Within transition-state theory with Eckart tunneling on ωB97M-V//ωB97X-D3(BJ), Rh(CH2CHCH2)(CO)2 + H2O → RhH(CH2CHCH2)(OH)(CO)2 (gas phase, oxidative addition) (remark: this method missed its lab check on rates; may be far slower at low pressure) is found to have a log10 of the per-collision reaction probability at 100 °C in the high-pressure limit of -29.1, a log10 of the per-collision reaction probability at 200 °C in the high-pressure limit of -23.9, a log10 of the per-collision reaction probability at 300 °C in the high-pressure limit of -20.5 and a log10 of the per-collision reaction probability at 400 °C in the high-pressure limit of -18.0.
the gas-phase reaction Ti(NMe2)3(NEt2) → TiH(NMe2)3 + EtN=CHMe was studied in ωB97M(2)//PBE0-D3(BJ) (remark: not checked against measurements), where its enthalpy of activation, ΔH‡, at T = 298 K for one step equals 176.7 kJ/mol.
Within r²SCAN, interstitial H near the interface of SiO2 on the polar faces of GaN (N-face (000-1) GaN/SiO2 interface 2, 4.8 Å on the GaN side, bonded to 1 N in charge state +1, to 3 Ga in charge state -1) (remark: one site in one model; the same calculation in HSE06 missed its lab check) is found to have an energy of the +1/-1 transition level relative to the valence-band edge of GaN of 2.21 eV.
Hydrogen atoms randomly occupying carbon lattice sites in tantalum carbide (Fm-3m, #225) (concentration 6% on the carbon sublattice, 2.9 per 100 sites overall) was studied in GGA-PBEsol, where its smallest nearest-neighbour separation between hydrogen atoms equals 3.06 angstrom, its smallest separation between any hydrogen atom and its nearest carbon neighbour equals 3.00 angstrom, its smallest separation between any hydrogen atom and its nearest tantalum neighbour equals 2.06 angstrom, its smallest nearest-neighbour separation between carbon atoms equals 3.10 angstrom, its smallest separation between any carbon atom and its nearest tantalum neighbour equals 2.13 angstrom and its smallest nearest-neighbour separation between tantalum atoms equals 3.06 angstrom.
One H2 molecule in a-Si4O5N2 was studied in r2SCAN on r2SCAN+rVV10 geometries (remark: not checked against measurements; a learned potential made the glass; in some cells the top is approximate, as no saddle converged), where its activation energy for permeation, from the gas phase to the top of the easiest path through the glass (median of 5 cells) equals 0.68 eV and its median diffusion barrier over 5 cells (highest point on the lowest-barrier path through the glass, relative to the lowest-energy site) equals 0.73 eV.
Within rev-vdW-DF2 with HSE06 band edges, the nickel interstitial in hafnium oxide (P42/nmc, #137) (using elemental reference phases for the atomic chemical potentials) (remark: a lower state may be missing; not checked against measurements) is found to have a defect formation energy with EF halfway between the VBM and CBM of 3.41 eV and an equilibrium charge state for a mid-gap Fermi level of 1 e.
Within r2SCAN+rVV10, the etch step (*NH)(*O)SiF2 + HF(g) + H2O(g) → (*O)SiF3···*NH2 + H2O(g) (HF adding across the Si-N back bond, with H2O as the proton's relay; once the site has reacted with 1 HF) on amorphous Si2N2O with 1.7 NH2, 3.4 OH and 3.4 NH per nm² (at the Si that starts bonded to F at 1.58, F at 1.60, O at 1.62 and N at 1.68 Å, 1.18 nm² cell) (remark: its edge-sharing tetrahedra may be unusually reactive; one patch of a glass that a learned potential made; one site of one small amorphous model; other bonds change too; the surface is metastable, as it has a lower form) is found to have a product Si-F bond length (new bond) of 1.67 angstrom and a product N-H bond length (new bond) of 1.02 angstrom.
the gas-phase dissociative ionization e⁻ + TaCl2(NMe2) → TaCl(NMe2)⁺ + Cl + 2 e⁻ was studied in CCSD(T)//ωB97X-D3(BJ) (remark: not checked against measurements; a ground state's spin is unsure), where its thermochemical reaction threshold ΔE(0 K) equals 11.49 eV.
Within BEEF-vdW on rev-vdW-DF2 geometries, an ordered monolayer of the carboxylic acid C7H6O2 (R-COOH → RCOO* + ½ H2, R = phenyl) on clean Co(0001) (remark: not checked against measurements; a small difference, which magnifies errors) is found to have a ΔE_rxn per additional molecule for a coverage change from 3.17 to 3.81 nm⁻² (exothermic if negative) of -1.4 eV and a ΔE_rxn per additional molecule for a coverage change from 3.81 to 4.76 nm⁻² (exothermic if negative) of -1.1 eV.
Within r2SCAN+rVV10, the reaction H* + H* → H2(g) (recombinative desorption; both atoms leave one Ge atom) with both atoms from the first of two neighbouring top atoms that aren't dimerised (GeH-H and SnH-H) on H-terminated Ge(001)-(2×1) (in-plane supercell area 2.56 nm²) (remark: not checked against measurements; includes a rearrangement after desorption) is found to have a product desorption energy of -0.22 eV.
Within GGA-PBEsol, an isolated Cu adatom on one Co layer pseudomorphic with Ru(0001) (remark: not checked against measurements; the added element's arrangement is assumed) is found to have a minimum activation energy for surface diffusion by hopping of 0.096 eV.
The reaction O-H* + Ru(tmm)(CO)3 → O-Ru(CO)3(tmm·H)* (Ru(tmm)(CO)3 = tricarbonyl(trimethylenemethane)ruthenium) at a full inhibitor layer of tris(dimethylamino)(methyl)silane (bound by SiMe(NMe2)3 + H* → SiC5H15N2* + C2H7N; 1.4 per nm²) on amorphous SiO2 with 4.1 OH/nm² (surface cell area 1.45 nm², p = 10 Pa) was studied in transition-state theory on HSE06-D3(BJ)//r2SCAN+rVV10 (remark: not checked against measurements; from a constrained structure, not a true saddle; one patch of a glass that a learned potential made; the product can fall back, so it assumes a further step that takes 1 s; the slab has a lower form; with estimated vibrations), where its base-10 logarithm of the per-site net rate in s⁻¹ at 150 °C, assuming no competing reactions equals -14.2, its base-10 logarithm of the per-site net rate in s⁻¹ at 250 °C, assuming no competing reactions equals -14.2 and its base-10 logarithm of the per-site net rate in s⁻¹ at 350 °C, assuming no competing reactions equals -14.2.